Calculated properties

[PBE] Cd₃SSe₂ in I4/mmm, no. 139: ΔH_f = -0.49 eV/atom
[PBEsol] Co-Fe compound CoFe in R3̄m, no. 166: ΔH_f = 0.08 eV/atom
[PBE+rVV10L] vanadium tantalum selenide (VTaSe₄) in P6̄m2, no. 187 (remark: doubtful: it includes the strain energy of another functional's geometry): ΔH_f = -0.74 eV/atom
[MACE-MPA-0 (machine-learned potential)] Zn2Ga2Te5 in P-3m1 (remark: doubtful: it includes the strain energy of another functional's geometry): ΔH_f = -0.20 eV/atom
[PBE] Si₂CGe in Cm, no. 8: ΔH_f = 0.23 eV/atom
[r2SCAN] GeSi₅C₆ in P3m1, no. 156: ΔH_f = -0.24 eV/atom
[PBE] ordered Hg₀.₅Mg₀.₅Te in P6₃mc, no. 186: ΔH_f = -0.51 eV/atom
[LDA] ordered Sc₀.₂₅In₀.₂₅Al₀.₅N in I4̄, no. 82: ΔH_f = -1.40 eV/atom
[r2SCAN] Al₃N₂P in Imm2, no. 44 (remark: doubtful: it includes the strain energy of another functional's geometry): ΔH_f = -1.15 eV/atom
[PBE] Ir-Co compound IrCo₂ in I4/mcm, no. 140: ΔH_f = 0.38 eV/atom
[MACE-MPA-0 (machine-learned potential)] SnGeSi4 in Cm: ΔH_f = 0.15 eV/atom
[MACE-MPA-0 (machine-learned potential)] ordered Mg₀.₄Cd₀.₂Zn₀.₄O in R3m, no. 160: ΔH_f = -1.93 eV/atom